DFT results

| compound | case | functional | remark | shortest adsorbate-to-substrate W–Si bond distance [Å] | nearest-neighbour distance from adsorbate W to surface W [Å] | W–F bond length in the adsorbate [Å] |
|---|---|---|---|---|---|---|
| WF* on Si-terminated tetragonal WSi$_{2}$(112) with O* preadsorbed at 9.6 nm⁻² | A = 1.24 nm² | rev-vdW-DF2 | the surface itself rearranges; the layer rearranges into a lower form than its reference; an adsorbed state may be short-lived; the search may have missed a lower arrangement of the layer; may include a further rebuilding of the surface | 2.42 | 2.60 | 1.87 |